Simulation summary

Formula & Space group & Functional & G$_{VRH}$ [GPa] & Isotropic Young's modulus in the Voigt–Reuss–Hill (VRH) scheme [GPa] & Second-order elastic constant C$_{11}$ [GPa] & Second-order elastic constant C$_{12}$ [GPa] & Second-order elastic constant C$_{44}$ [GPa] & ν$_H$ \\
\hline
NiPt$_3$Si$_8$ & No. 221 & MACE-MPA-0 (machine-learned potential) & 28.75 & 80.93 & 193.7 & 121.9 & 24.76 & 0.407 \\